{"compound": "quartz (silica)", "space_group": "P3221, #154", "system": "Al_Si-Na_i associate, charge 0, atom: O with 1 Si at 1.59 Å, 1 Al at 1.76 Å and 1 Na at 2.16 Å, 1.8 Å from the defect", "method": "HSE06 ΔSCF on r2SCAN geometries", "remark": "such values missed their lab check", "binding-energy shift of the O 1s photoemission peak from its position in the defect-free material [eV]": -0.96}
{"compound": "amorphous mixed oxide of indium, gallium and zinc in the atomic proportions 4:1:1", "system": "O atom (neighbours Ga at 1.94 Å (which has 3 O), In at 2.05 Å (4 O), In at 2.30 Å (6 O), In at 2.33 Å (6 O); 3.17 Å from the defect) at an O vacancy holding one H (charge -1; as H on metal; the missing O was bonded to 2 In, 1 Ga and 1 Zn; nearest metals In at 1.7 Å, Ga at 1.8 Å, Zn at 2.3 Å, In at 2.5 Å and Zn at 3.8 Å)", "method": "HSE06 ΔSCF on r2SCAN geometries", "remark": "not checked against measurements; a learned potential made the glass; metals trap two of the electrons, and in HSE06 such forms are almost never as stable as charge +1; without the cell's charged background, about 0.2 eV higher per unit of positive charge", "O 1s core-level binding energy shift relative to the O average in the defect-free film [eV]": 0.23}